According to rev-vdW-DF2, a neutral sulfur antisite on the tin site (site 2 of 2) in TiSnS$_{4}$ (P3m1, trigonal) (36-atom cell, μ$_{i}$ = μ$_{i}$(pure element)) has a defect formation energy of 2.26 eV.
At the PBEsol level, InGa$_{2}$AlSe$_{6}$ (C2/c, monoclinic) shows an energy of formation of -0.56 eV per atom.
At the HSE06 level, a neutral missing lead atom (next to 4 Se and 2 Te) in Pb$_{6}$SSe$_{2}$Te$_{3}$ (P1, triclinic) (24-atom cell, μ$_{i}$ = μ$_{i}$(pure element)) (remark: doubtful: it includes the strain energy of another functional's geometry) shows a defect formation energy of 2.15 eV.
According to HSEsol, a neutral tellurium antisite on the sulfur site in a sheet of Hf$_{3}$S$_{3}$Se$_{2}$Te (simulation box of 36 atoms) (remark: doubtful) has an ionization potential of 5.95 eV.
According to r²SCAN, the (010) surface of LaPdGaAl$_{2}$ (Imm2, orthorhombic) (8.7 Å thick film) has a work function of 3.93 eV.
At the vdW-DF-cx level, Br substituting for Se in a sheet of Ge2SeTe (under +0.75% of biaxial strain in its plane, 25% Br) (remark: doubtful) shows a work function of 3.54 eV.
According to HSE06, Cs$_{4}$Cu$_{3}$AgO$_{4}$ (Fmm2, orthorhombic) has a shear modulus (Hill average) of 8.71 GPa, a Young's modulus (Hill average) of 23.33 GPa, an energy of mixing from CsAgO and CsCuO in the I4/mmm structure of -0.165 meV/atom, a Poisson's ratio (Hill average) of 0.340, a longitudinal speed of sound in a polycrystal of 2.730 km/s and a transverse speed of sound in a polycrystal of 1.345 km/s.
According to PBEsol, CsMnBiCl$_{6}$ (P312, trigonal) has a calculated widest gap near the Fermi level of 2.367 eV and a calculated gap between filled and empty levels of 2.367 eV.
According to r²SCAN, the (10-10) surface of Sc2RuAl3 (P63/mmc) (9.1 Å film) has a surface energy of 1.50 J/m².
At the PET-OMat-S (machine-learned potential) level, the (001) surface of MgRh$_{2}$Si (Cmcm, orthorhombic) (17.5 Å thick film) shows a surface energy of 1.74 J/m².
According to r2SCAN+rVV10, the (10-10) surface of Ca2Cu3 (P-3m1) (10.6 Å film) (remark: doubtful) has a density of states within about 0.2 eV of the Fermi level of 0.600 states/eV per atom.
At the r²SCAN level, MnFe$_{2}$Co$_{2}$ (Fmmm, orthorhombic) shows a lattice constant a of 2.917 Å, a lattice constant b of 4.066 Å, a lattice constant c of 20.22 Å, a density of 7.880 g/cm³, a mean distance to the nearest neighbour of 2.447 Å and a shortest distance between two atoms of 2.434 Å.